{"formula": "Y2SiSe", "sg": "R-3m, no. 166", "case": "(11-20)-oriented surface, 8.1 Å slab", "xc": "r²SCAN+rVV10", "surface formation energy [J m⁻²]": 1.5}
{"formula": "MnFeGa", "sg": "I4mm, no. 107", "case": "(110)-oriented surface, 9.2 Å slab", "xc": "HSE06 hybrid DFT", "remark": "doubtful: it includes the strain energy of another functional's geometry", "surface formation energy [J m⁻²]": 0.3}
{"formula": "CsMoO3", "sg": "P2_1/m, no. 11", "case": "(110)-oriented surface, 8.0 Å slab", "xc": "DFT-LDA", "remark": "doubtful: it includes the strain energy of another functional's geometry", "surface formation energy [J m⁻²]": 0.4}
{"formula": "IrNi4", "sg": "I4/m, no. 87", "case": "(100)-oriented surface, 8.4 Å slab", "xc": "DFT-LDA", "remark": "doubtful: it includes the strain energy of another functional's geometry", "surface formation energy [J m⁻²]": 3.5}
{"formula": "MgNiSi", "sg": "Pnma", "case": "(010) surface, 7.9 Å film", "xc": "HSE12s", "remark": "doubtful: it includes the strain energy of another functional's geometry", "surface formation energy [J m⁻²]": 1.5}
{"formula": "Pt2Ni3Al5", "sg": "P4/mmm, no. 123", "case": "(110)-oriented surface, 8.3 Å slab", "xc": "BLYP", "remark": "doubtful: it includes the strain energy of another functional's geometry", "surface formation energy [J m⁻²]": 0.6}
{"formula": "BaSrPt", "sg": "P3m1", "case": "(11-20) surface, 4.4 Å film", "xc": "HSE03", "remark": "doubtful: it includes the strain energy of another functional's geometry", "surface formation energy [J m⁻²]": 0.5}
{"formula": "Ti2CrRh", "sg": "P4/mmm, no. 123", "case": "(110)-oriented surface, 6.4 Å slab", "xc": "DFT-LDA", "remark": "doubtful", "surface formation energy [J m⁻²]": 2.8}
{"formula": "pyrite palladium dinitride", "case": "(110)-oriented surface, 5.1 Å slab", "xc": "MACE-MPA-0 (machine-learned potential)", "surface formation energy [J m⁻²]": -1.0}
{"formula": "NbMoSi", "sg": "Pnma, no. 62", "case": "(001)-oriented surface, 4.0 Å slab", "xc": "SCAN+rVV10", "remark": "doubtful: it includes the strain energy of another functional's geometry", "surface formation energy [J m⁻²]": 2.8}
{"formula": "Sc2ZrPd3", "sg": "P4/mmm, no. 123", "case": "(110)-oriented surface, 9.1 Å slab", "xc": "r2SCAN meta-GGA", "surface formation energy [J m⁻²]": 1.3}
{"formula": "IrCo5Al6", "sg": "Cmmm", "case": "(010) surface, 18.2 Å film", "xc": "vdW-DF-cx", "remark": "doubtful: it includes the strain energy of another functional's geometry", "surface formation energy [J m⁻²]": 2.6}